First-principles data

When interstitial H (H_i) in orthorhombic Sb3AsS6 (Pmc2_1) is calculated with r²SCAN+rVV10, against HSE06's band edges, the defect's deepest level, from the nearer band edge is 0.37 eV, the defect's donor level, below the conduction-band bottom is 0.37 eV, the defect's acceptor level, above the valence-band top is 1.07 eV and the formation energy of interstitial H⁺ at the valence-band top is -0.37 eV.
We ran r²SCAN+rVV10, against HSE06's band edges on Li on the Mg site (LiMg) in cubic ZnMg3Te4 (P-43m) and found that its defect's deepest level, from the nearer band edge is 0.58 eV and its defect's acceptor level, above the valence-band top is 0.58 eV.
When Zn on the Ga site (ZnGa) in cubic AlGa3Sb4 (P-43m) is calculated with a hydrogen-like model (on r²SCAN+rVV10's band mass) (remark: a hydrogen-like estimate), the defect's deepest level, from the nearer band edge is 0.02 eV and the Zn's acceptor level above the valence-band top is 0.02 eV.
We ran r²SCAN+rVV10, against HSE06's band edges on P on the S site (PS) in monoclinic AgLiSiS3 (P2_1/c) and found that its defect's deepest level, from the nearer band edge is 1.31 eV, its defect's acceptor level, above the valence-band top is 1.31 eV and its defect's classical barrier to capture is 3.26 eV.
We ran r²SCAN+rVV10, against HSE06's band edges on interstitial H in AlNbI8 (Cmcm) and found that its defect's deepest level, from the nearer band edge is 0.60 eV, its defect's donor level, below the conduction-band bottom is 0.60 eV and its formation energy of interstitial H⁺ at the valence-band top is 0.43 eV.
When In on the Ti site (InTi) in orthorhombic TiBi2O5 (Cmc2_1) is calculated with r²SCAN, against HSE06's band edges, the defect's deepest level, from the nearer band edge is 0.52 eV and the In's acceptor level above the valence-band top is 0.52 eV.
We ran r²SCAN+rVV10, against HSE06's band edges on Sb on the Te site (SbTe) in rhombohedral In7Te10 (R32) and found that its defect's deepest level, from the nearer band edge is 0.67 eV, its defect's donor level, below the conduction-band bottom is 0.67 eV, its defect's acceptor level, above the valence-band top is 1.16 eV, its defect's classical barrier to capture is 0.98 eV and its peak energy of the acceptor's emission is 0.94 eV.
We ran r²SCAN, against HSE06's band edges on B on the Si site (BSi) in tetragonal Y3Si6N11 (P4bm) and found that its defect's deepest level, from the nearer band edge is 0.77 eV and its defect's acceptor level, above the valence-band top is 0.77 eV.